Computed values

formula; space group; case; functional; result
BaPbZr2O6; Pmm2; -3% biaxial strain in the (001) plane; PBEsol; "strain energy Es 21.67 meV atom⁻¹; mean in-plane stress σ∥ (positive = tensile) -7.286 GPa"
Fe3Co3Pb2C2; Pmmm; +1% biaxial strain in the (100) plane; SevenNet-0 (machine-learned potential); "strain energy Es 1.545 meV atom⁻¹; mean in-plane stress σ∥ (positive = tensile) 2.013 GPa"
WS2; -; 2D form, +2% uniaxial strain in its plane, at right angles to a shortest lattice vector; PBE; "strain energy Es 5.026 meV atom⁻¹; uniaxial membrane stress (negative in compression) 2.704 N/m"
defect chalcopyrite ZnGa2S4; I-4; +2% biaxial strain in the (001) plane, other dimensions held; PET-OMAD-S+D3(BJ) (machine-learned potential); "strain energy Es 5.202 meV atom⁻¹; mean in-plane stress σ∥ (positive = tensile) 2.021 GPa"